First-principles data

crystal, space group, method, bulk elastic modulus [GPa]
tetragonal Ga2Ag2Ba, I4/mmm, WC, 62
Hf2Ir6C, Fm-3m, MACE-MPA-0 (machine-learned potential), 264
monoclinic SrBa4N2S2, C2/m, HSE06, 38
Ag2HgSiS2Se2, Fmm2, PET-MAD-S 1.6+D3(BJ) (machine-learned potential), 56
tetragonal Al7AgLa2, P4mm, PBEsol, 79
rhombohedral InLaS2, R-3m, MACE-MPA-0 (machine-learned potential), 34
Ba2P, Fm-3m, PBEsol, 33
Mo3IrCuAl3, P3m1, PET-OMAD-S (machine-learned potential), 172
trigonal Al9CuRh2, P-3m1, PET-OMat-S (machine-learned potential), 114
monoclinic Au4ScY, C2/m, PBEsol, 125
rhombohedral Cu3AgPt, R3m, EAM (force field), 141
tetragonal GaCuSr, P4/nmm, MACE-MPA-0 (machine-learned potential), 19
tetragonal Ga2SiTe, I-42d, PBEsol+D3, 60
monoclinic In3GaP3Bi, Cm, PBEsol, 57
monoclinic Be2Si2BiSb3, C2, PBEsol, 59
tetragonal V2NbZrGe2, P4mm, PBEsol, 178
Pb3MgSnS5, R3m, PBEsol, 63
monoclinic AlLu2ScO6, C2/m, PBEsol, 184
SnSbAsO6, P312, PBEsol, 112
orthorhombic Hg3S2Se, Immm, r2SCAN, 73
orthorhombic Ga3Co3Mn3Nb2Ta, Imm2, MACE-MPA-0 (machine-learned potential), 185
trigonal TiSiC2, P3m1, PBEsol, 180
monoclinic Bi2GeTe4, C2/m, MACE-MPA-0 (machine-learned potential), 33
β-zirconium monosilicide, -, r2SCAN, 149
AlSc3Ru2, P4/mmm, PBEsol, 120
monoclinic NbLaS4, C2/c, MACE-MPA-0 (machine-learned potential), 57
orthorhombic ordered In0.5Ga1.5PBi, Amm2, HSE06, 56
orthorhombic TaLuN2O, Pmc2_1, PET-OMat-S (machine-learned potential), 152
Ag2ZnGa2, P-3m1, HSE06, 67
BeCd2Se3, P3m1, PBEsol, 56
Be4Zn4S7Se, P3m1, PBEsol, 84
monoclinic SiSbTe3, P2_1/m, rVV10, 31